When C7H6ClNO2 (space group P-1, triclinic) (P = 3 GPa) is calculated with DFT-LDA (remark: doubtful), the average electron effective mass is 4.27 m₀.

When MgCePd2P2 (space group P-3m1, trigonal) is calculated with HSE06 hybrid DFT (remark: doubtful), the average electron effective mass is 0.45 m₀.

We ran DFT-LDA on InGa3Al2N6 (space group C222, orthorhombic) and found that its calculated smallest direct gap is 1.893 eV.

When FeNi4Zn2Sn (space group P4/mmm, tetragonal) is calculated with GGA-PBEsol (remark: not the ground state), the density of states within about 0.2 eV of the Fermi energy is 0.737 states/eV per atom, the spin polarization near EF is -39.03 %, the max. atomic spin moment ms is 2.782 μ_B, the MCA energy (positive for easy-axis anisotropy) is 0.051 meV per atom, the magnetocrystalline anisotropy energy density (positive for an easy axis) is 0.670 MJ/m³ and the orbital magnetic moment of the most magnetic element is 0.080 μ_B.